Calculated properties

crystal	space group	case	functional	remark	result
Ba3Ga3TaSi2O14	P321	hole-type charge carriers	r²SCAN+SOC	The holes are so heavy that they may hop rather than move in bands, which the calculation assumes	Seebeck coefficient at 900 K (doping 1e+18 per cm³) 821 μV/K; Seebeck coefficient at 900 K (doping 1e+19 per cm³) 622 μV/K; Seebeck coefficient at 900 K (doping 1e+20 per cm³) 424 μV/K; Seebeck coefficient at 900 K (doping 1e+21 per cm³) 227 μV/K
CsCl-type CoAl	-	-	r2SCAN	-	rms displacement along one axis at 0 K (Co) 0.037 Å; rms displacement along one axis at 0 K (Al) 0.045 Å